Simulation summary

Ca2VO4 in I4/mmm by r2SCAN → minimum plasma frequency over polarization directions 0.44 eV, ω$_p$,mid/ω$_p$,max (principal values) 1, solar-weighted absorptance of a planar surface 74 %, daylight transmittance at a film thickness of 10 nm 92 %, plasmonic quality factor −ε$_1$/ε$_2$ at 633 nm 0.00, R(633 nm) 11 %